DFT results

## (111) surface of germanium with every outermost atom terminated by a single hydrogen atom, etch step (*Ge)SiBr3 + HF(g) + H2O(g) → *GeH + H2O(g) + SiBr3F(g) (HF breaking the last Si-Ge back bond, with H2O as the proton's relay), simulation cell of 1.25 nm²
r2SCAN+rVV10 results
d(Ge–H) of the new bond in the product: 1.54 angstrom